The reaction O-H* + HfCp(NMe2)3 → O-Hf(C5H5)(NMe2)2* + HNMe2 (HfCp(NMe2)3 = (cyclopentadienyl)tris(dimethylamido)hafnium) at a full inhibitor layer of benzenethiol (bound by PhSH + OH* → C6H5S* + H2O; 4.2 per nm²), less one molecule per cell, on amorphous HfO2 with 6.7 OH per nm² (1.19 nm² cell) was studied in rev-vdW-DF2//r²SCAN+rVV10 (remark: not checked against measurements; a surface atom is drawn up, over an unknown barrier; from a constrained structure, not a true saddle; one patch of a glass that a learned potential made; the true top may be higher), where its TS energy relative to separated reactants equals 0.27 eV, its barrier height measured from the adsorbed state equals 1.04 eV and its increase in TS energy caused by the inhibitor, relative to the uninhibited surface, each at its best site equals 1.67 eV.
Within optB88-vdW//r²SCAN+rVV10, the reaction O-H* + MoCl5 → O-MoCl4* + HCl at a full inhibitor layer of acetylacetone (enol) (bound by Hacac + OH* → C5H7O2* + H2O; 3.0 per nm²) on hydroxylated monoclinic ZrO2(-111), with 4.5 bridging OH per nm² (1.33 nm² cell) (remark: not checked against measurements; an unconfirmed saddle) is found to have a TS energy relative to separated reactants of 1.27 eV and an increase in TS energy caused by the inhibitor, relative to the uninhibited surface, each at its best site of 3.14 eV.
The reaction O-H* + RuCp2 → O-Ru(C5H5)* + CpH (RuCp2 = bis(cyclopentadienyl)ruthenium) at a full inhibitor layer of bis(dimethylamino)dimethylsilane (bound by SiMe2(NMe2)2 + H* → SiC4H12N* + C2H7N; 0.7 per nm²) on methylated a-SiO2 representing SiOCH, with surface densities of 2.8 nm⁻² for Si-CH3 and 1.4 nm⁻² for OH (1.45 nm² surface unit cell) was studied in ωB97M-V//r²SCAN+rVV10 (remark: not checked against measurements; one patch of a glass that a learned potential made; the slab may have a lower form), where its TS energy relative to separated reactants equals 2.18 eV, its barrier height measured from the adsorbed state equals 2.87 eV, its increase in TS energy caused by the inhibitor, relative to the uninhibited surface, each at its best site equals 0.53 eV, its final-state energy with products adsorbed, relative to reactants at infinite separation equals 1.25 eV and its net reaction energy with reactants and products at infinite separation equals 2.60 eV.
The reaction HfCl4 → HfCl3* + Cl* at a full inhibitor layer of 3-hexyne (bound by hexyne → C6H9* + ½ H2; 3.4 per nm²) on bare W(110) surface (1.48 nm² surface unit cell) was studied in rev-vdW-DF2//r²SCAN+rVV10 (remark: not checked against measurements; the top may be a constrained point on the way into the layer), where its TS energy relative to separated reactants equals 1.22 eV, its barrier height measured from the adsorbed state equals 1.62 eV and its increase in TS energy caused by the inhibitor, relative to the uninhibited surface, each at its best site equals 3.84 eV.
Within optB88-vdW//r²SCAN+rVV10, the reaction [C5H7O2]* + Ru(tmm)(CO)3 → [C5H7O2]Ru(tmm)(CO)2* + CO (Ru(tmm)(CO)3 = tricarbonyl(trimethylenemethane)ruthenium) at a full inhibitor layer of acetylacetone (enol) (bound by Hacac → C5H7O2* + ½ H2; 3.3 per nm²) on bare Mo(110) surface (1.54 nm² surface unit cell) (remark: not checked against measurements; a higher saddle may lie on the way; an unconfirmed saddle) is found to have a TS energy relative to separated reactants of 2.26 eV and a barrier height measured from the adsorbed state of 2.92 eV.
The reaction N-H* + RuCpEt(CO)2 → N-RuEt(CO)2* + CpH (RuCpEt(CO)2 = dicarbonyl(cyclopentadienyl)(ethyl)ruthenium) at a full inhibitor layer of acetic acid (bound by AcOH + NH2* → C2H3O2* + NH3; 4.3 per nm²) on amorphous Si3N4, surface groups: 4.3 NH2/nm² + 4.3 NH/nm² (1.16 nm² surface unit cell) was studied in rev-vdW-DF2//r²SCAN+rVV10 (remark: not checked against measurements; its edge-sharing tetrahedra may be unusually reactive; one patch of a glass that a learned potential made; the slab has a lower form), where its TS energy relative to separated reactants equals 2.18 eV, its barrier height measured from the adsorbed state equals 2.91 eV, its increase in TS energy caused by the inhibitor, relative to the uninhibited surface, each at its best site equals 1.30 eV, its final-state energy with products adsorbed, relative to reactants at infinite separation equals 1.35 eV and its net reaction energy with reactants and products at infinite separation equals 1.56 eV.
The reaction MoO2Br2 → MoO2Br* + Br* on bare Pt(111) (1.07 nm² cell) was studied in optB88-vdW//r²SCAN+rVV10 (remark: r2SCAN+rVV10 missed its lab check on barriers; its electronic state is in doubt), where its TS energy relative to separated reactants equals -0.80 eV.
The reaction Hf(NMe2)4 → Hf(NMe2)3* + NMe2* (Hf(NMe2)4 = tetrakis(dimethylamido)hafnium) at a full inhibitor layer of iodoethane (bound by EtI → C2H5* + I*; 2.7 per nm²) on bare Cu(111) surface (1.48 nm² surface unit cell) was studied in r²SCAN+rVV10 (remark: not checked against measurements; an unconfirmed saddle; the inhibitors move aside, over an unknown barrier), where its TS energy relative to separated reactants equals 0.86 eV and its barrier height measured from the adsorbed state equals 1.61 eV.
Within optB88-vdW//r²SCAN+rVV10, the reaction [C5H6O2]H* + Hf(NMe2)4 → [C5H6O2]Hf(NMe2)3* + HNMe2 (Hf(NMe2)4 = tetrakis(dimethylamido)hafnium) at a full inhibitor layer of acetylacetone (enol) (bound by Hacac → C5H7O2* + ½ H2; 2.5 per nm²) on bare Ru(0001) surface (1.57 nm² surface unit cell) (remark: not checked against measurements) is found to have a TS energy relative to separated reactants of -0.55 eV, a barrier height measured from the adsorbed state of 0.61 eV, a final-state energy with products adsorbed, relative to reactants at infinite separation of -1.86 eV and a net reaction energy with reactants and products at infinite separation of -1.15 eV.
Within HSE06-D3(BJ)//r²SCAN+rVV10, the reaction [C5H7O2]* + Hf(NMe2)4 → NMe2* + [C5H7O2]Hf(NMe2)3* (Hf(NMe2)4 = tetrakis(dimethylamido)hafnium) at a full inhibitor layer of acetylacetone (enol) (bound by Hacac + OH* → C5H7O2* + H2O; 2.0 per nm²), less one molecule per cell, on amorphous TiO2 with 4.1 OH per nm² (1.46 nm² cell) (remark: not checked against measurements; from a constrained structure, not a true saddle; one patch of a glass that a learned potential made) is found to have a TS energy relative to separated reactants of -0.39 eV and a barrier height measured from the adsorbed state of 1.48 eV.
Within optB88-vdW//r²SCAN+rVV10, the reaction Hf(OiPr)4 → Hf(OiPr)3* + OiPr* (Hf(OiPr)4 = tetraisopropoxohafnium) on amorphous Al2O3 with 7.2 OH per 100 Å² of surface (2.22 nm² surface unit cell) (remark: r2SCAN+rVV10 missed its lab check on barriers; a higher saddle may lie on the way; an unconfirmed saddle; one patch of a glass that a learned potential made; other bonds change too; the saddle may be that of another motion; the slab has a lower form) is found to have a TS energy relative to separated reactants of -2.68 eV.
Within rev-vdW-DF2//r²SCAN+rVV10, the reaction Hf(NMe2)4 → Hf(NMe2)3* + NMe2* (Hf(NMe2)4 = tetrakis(dimethylamido)hafnium) at a full inhibitor layer of trimethoxy(propyl)silane (bound by Si(nPr)(OMe)3 → SiC5H13O2* + CH3O*; 1.3 per nm²), less one molecule per cell, on clean TiSi2(001) with the C54 structure (1.57 nm² surface unit cell) (remark: not checked against measurements; the slab has a lower form) is found to have a TS energy relative to separated reactants of -2.56 eV, a barrier height measured from the adsorbed state of 0.64 eV, an increase in TS energy caused by the inhibitor, relative to the uninhibited surface, each at its best site of 0.05 eV and a final-state energy with products adsorbed, relative to reactants at infinite separation of -2.92 eV.
Within PBE0-D3(BJ) on r²SCAN+rVV10 geometries, the reaction Si-O + HF → Si-F + H-O of one molecule with one Si-O bond in porous organosilicate glass (SiCOH) with a CH3:Si ratio of 2:3 (Si27C18O45H54 model) (at a typical Si–O–Si linkage of 133°, breaking bond 1.63 Å, target Si bonded to 3 O and 1 C, leaving O to 2 Si) (remark: barely checked against measurements; the glass is a bond-switching model; probably about 0.2 eV too low, to judge by coupled cluster on molecules) is found to have a saddle-point energy (isolated molecule + pristine glass taken as zero) of 1.04 eV and an activation energy relative to the molecule's lowest-energy state next to the bond of 1.42 eV.
The reaction P-O + HF → P-F + H-O of one molecule with one P-O bond in P-doped amorphous SiO2 (PSG) with eight Si atoms for every P atom (simulation cell Si32P4O74) (scission of one 1.59 Å bond chosen for its low-energy product, with 4 O around the attacked phosphorus and 2 P subtending 132° at the leaving oxygen) was studied in r²SCAN on r²SCAN+rVV10 geometries (remark: barely checked against measurements; the glass is a bond-switching model; other bonds change too; probably about 0.2 eV too low, to judge by coupled cluster on molecules; the highest of 2 saddles; the H passes by way of another atom; a higher saddle may lie on the way), where its saddle-point energy (isolated molecule + pristine glass taken as zero) equals 1.01 eV and its activation energy relative to the molecule's lowest-energy state next to the bond equals 1.61 eV.
The reaction N-H* + MoO2Cl2 → N-MoO2Cl* + HCl on AlN(0001) with 3/4 ML NH2 and 1/4 ML NH3 on the top-layer Al atoms (1.00 nm² surface unit cell) was studied in r²SCAN+rVV10 (remark: this method missed its lab check on barriers; a higher saddle may lie on the way; a lower path may exist; other bonds change too; the polar slab has an unscreened field; the saddle may be that of another motion), where its TS energy relative to separated reactants equals -0.16 eV.
Within r²SCAN+rVV10, the reaction RuO4 → RuO3* + O* at a full inhibitor layer of pyridine (bound by pyridine → C5H4N* + ½ H2; 4.5 per nm²), less one molecule per cell, on clean TiN(100) surface (1.78 nm² surface unit cell) (remark: not checked against measurements; its electronic state is in doubt) is found to have a TS energy relative to separated reactants of -5.36 eV, a barrier height measured from the adsorbed state of 0.34 eV, an increase in TS energy caused by the inhibitor, relative to the uninhibited surface, each at its best site of 1.63 eV and a final-state energy with products adsorbed, relative to reactants at infinite separation of -5.66 eV.